Simulation summary

At the r²SCAN level, Pd₆Si (P4/mmm) shows a lowest optical phonon frequency at Γ (imaginary shown as negative) of 81.75 1/cm.
At the PBEsol level, CsRbCdFeH₆ (P3m1) shows a lowest optical phonon frequency at Γ (imaginary shown as negative) of 54.25 1/cm.
According to EAM (force field), WTa₅Ti₂ (P4̄m2) has a lowest optical phonon frequency at Γ (imaginary shown as negative) of 74.95 1/cm.
According to PBEsol, CaLa₂O₄ (Fd3̄m) has a lowest optical phonon frequency at Γ (imaginary shown as negative) of 49.29 1/cm.